DFT results

Q: What does ωB97X-D3(BJ) give for the gas-phase ligand-exchange reaction ScBr3 + SiH2Cl2 → ScHBr2 + SiHBrCl2?
A: The length of the first reactant's scandium–bromine bond undergoing reaction is 2.41 angstrom, the Sc–Br Mayer bond order in the first reactant (reacting bond) is 1.12, the net charge on the Sc atom in reactant 1 by Hirshfeld partitioning is 0.59 e, the length of the silicon–hydrogen bond that reacts in the second reactant is 1.47 angstrom, the BO_Mayer(Si–H) of the reacting bond in reactant 2 is 0.94 and the Si Hirshfeld charge (reactant 2) is 0.35 e.